r²SCAN+rVV10 run on fluorinated α-Al2O3(0001), with 15.3 F per nm², reaction Al* + F* + CF3COOH(g) → Al(CF3COO)* + HF(g) at a top Al atom (originally bonded to 3 O and 3 F), 1.37 nm² cell (remark: not checked against measurements) finished: reaction energy of the ligand's uptake = 0.84 eV
HSE06-D3(BJ)//r²SCAN+rVV10 run on fluorinated anatase TiO2(101) at an F density of 10.3 per nm², reaction Ti(hfac)2* + F* + Hhfac(g) → Ti(hfac)3* + HF(g) at a top Ti atom (originally bonded to 4 O and 2 F), 1.16 nm² cell (remark: not checked against measurements; a state may be metastable; crowded by its periodic images; the last uptake includes an O atom's return to its site) finished: reaction energy of the ligand's uptake = 0.49 eV
ωB97M-V//r²SCAN+rVV10 run on fluorinated (010)-oriented beta-phase Ga2O3, fluorine areal density 11.6×10¹⁴ cm⁻², reaction Ga(Me2amd)* + F* + H(Me2amd)(g) → Ga(Me2amd)2* + HF(g) (Me2amd = N,N'-dimethylacetamidinate) at a top Ga atom (originally bonded to 3 F and 2 O), 1.37 nm² cell (remark: not checked against measurements; a state may be metastable; the surface is metastable, as it has a lower form) finished: reaction energy of the ligand's uptake = 0.24 eV
ωB97M-V//r²SCAN+rVV10 run on amorphous-state HfF4, reaction Hf* + F* + SiI4(g) → HfI* + SiFI3(g) at a top Hf atom (originally bonded to 6 F), 1.39 nm² cell (remark: not checked against measurements; one site of one small amorphous model) finished: reaction energy of the ligand's uptake = -0.27 eV
r²SCAN+rVV10 run on (11-20) surface of α-AlF3, reaction AlH* + F* + H2(g) → AlH2* + HF(g) at a top Al atom (originally bonded to 5 F), 1.39 nm² cell (remark: not checked against measurements) finished: reaction energy of the ligand's uptake = 2.38 eV
r²SCAN+rVV10 run on amorphous HfO2 (6.7 F nm⁻²), reaction HfH2* + F* + SiH4(g) → HfH3* + SiH3F(g) at a top Hf atom (originally bonded to 5 F and 1 O), 1.19 nm² cell (remark: not checked against measurements; one patch of a glass that a learned potential made; the surface is metastable, as it has a lower form) finished: reaction energy of the ligand's uptake = 0.99 eV
ωB97M-V//r²SCAN+rVV10 run on HfF4(100) slab, reaction Hf(Me2amd)2* + F* + H(Me2amd)(g) → Hf(Me2amd)3* + HF(g) (Me2amd = N,N'-dimethylacetamidinate) at a top Hf atom (originally bonded to 6 F), 1.52 nm² cell (remark: not checked against measurements; a state may be metastable) finished: reaction energy of the ligand's uptake = 0.89 eV
r²SCAN+rVV10 run on β-ZrF4(-111), reaction Zr(CH3)2* + F* + Al(CH3)3(g) → Zr(CH3)3* + AlF(CH3)2(g) at a top Zr atom (originally bonded to 6 F), 1.80 nm² cell (remark: not checked against measurements) finished: reaction energy of the ligand's uptake = 0.56 eV
r²SCAN+rVV10 run on fluorinated monoclinic ZrO2(-111), with 18.0 F per nm², reaction Zr* + F* + SiCl4(g) → ZrCl* + SiFCl3(g) at a top Zr atom (originally bonded to already come out onto the surface, 6.4 Å from its site, and has 6 F), in a rebuilt form of the surface, 1.33 nm² cell (remark: not checked against measurements; the surface has many rebuilt forms, and lower ones may exist; the surface is metastable, as it has a lower form) finished: reaction energy of the ligand's uptake = -0.32 eV
rev-vdW-DF2//r²SCAN+rVV10 run on amorphous-state GaF3, reaction Ga(CH3)2* + F* + Al(CH3)3(g) → Ga(CH3)3* + AlF(CH3)2(g) at a top Ga atom (originally bonded to 5 F), 1.39 nm² cell (remark: not checked against measurements; a state may be metastable; one site of one small amorphous model) finished: reaction energy of the ligand's uptake = -0.77 eV
HSE06-D3(BJ)//r²SCAN+rVV10 run on clean SnO2(110) (rutile), reaction Sn* + Hhfac(g) → Sn(hfac)* + H* (on O) at a top Sn atom (originally bonded to 5 O), 1.29 nm² cell (remark: not checked against measurements; sensitive to the slab's thickness) finished: reaction energy of the ligand's uptake = -3.05 eV
rev-vdW-DF2//r²SCAN+rVV10 run on LiF(100), reaction Li* + F* + SiBr4(g) → LiBr* + SiFBr3(g) at a top Li atom (originally bonded to 5 F), 1.18 nm² cell (remark: not checked against measurements) finished: reaction energy of the ligand's uptake = -0.07 eV